| Compound | Symmetry | System | Theory | Remark | ²⁹Si isotropic hf coupling (Axx + Ayy + Azz)/3 [MHz] | b(²⁹Si) (A∥ = a + 2b) [MHz] |
|---|---|---|---|---|---|---|
| diamond cubic Si | Fd-3m | Au on Si's site next to interstitial O, charge 0, spin 1/2, about Cs symmetry, nucleus: Si with 3 Si at 2.33 to 2.40 Å and 1 Au at 2.37 Å, 4.11 Å from the atom with the most spin | DD-PBE0 on HSE06 geometries | the isotropic part lacks core polarization | 12.0 | 0.56 |
| 4H-silicon carbide | - | complex formed by antisite C on the Si sublattice and a Si vacancy defect, 4H polytype, charge -2, spin 1, on the hexagonal site of Si and the quasi-cubic site of Si, about C1 symmetry, nucleus: Si with 4 C at 1.87 to 1.91 Å, 1.89 Å from the atom with the most spin, mean of 2 alike | PBEsol on HSE06 geometries | the isotropic part lacks core polarization | 13.7 | 0.29 |
| β-silicon nitride | - | Hf-on-Si substitution, charge -1, spin 1/2, about Cs symmetry, nucleus: Si with 4 N at 1.72 to 1.74 Å, 4.6 Å from the atom with the most spin | HSE06 | the isotropic part lacks core polarization | -65.4 | -3.74 |
| zinc-blende SiGe | F-43m | vacancy of Ge, an ordered alloy, charge -2, spin 1, about D2d symmetry, nucleus: Si with 4 Ge at 2.40 to 2.41 Å, 4.19 Å from the atom with the most spin, mean of 8 alike | DD-PBE0 on HSE06 geometries | a lower, rearranged state exists; the state is in doubt; the isotropic part lacks core polarization | -5.75 | -1.19 |
| α-quartz silicon dioxide | - | Cu-on-Si substitution, charge 0, spin 3/2, about C2 symmetry, nucleus: Si with 4 O at 1.61 to 1.63 Å, 3.11 Å from the atom with the most spin, mean of 2 alike, the lower in isotropic coupling's size of 2 such | DD-PBE0 on HSE06 geometries | the isotropic part lacks core polarization | 0.98 | -0.88 |